Computed values

beta-trisilicon tetranitride, substitutional Mg on the Si site, defect charge -2, Cs point symmetry by RPBE at r2SCAN's lattice => average Mg–N bond length over 4 bonds to the defect Mg 1.937 Å